Computed values

formula & case & method & remark & energy of the transition state less that on the clean surface, both relative to the gas [eV] \\
\hline
the reaction N2O* → NO* + N* on Mo(110) precovered with 1.7 PhEt per nm² & 1.75 nm² cell, PhEt: ethylbenzene & optB88-vdW//rev-vdW-DF2 & the same calculation in rev-vdW-DF2 missed its lab check on clean surfaces' barriers; the search may have missed a lower arrangement of the layer; the clean surface's cell may differ in width; the clean surface's value is doubtful & -0.11 \\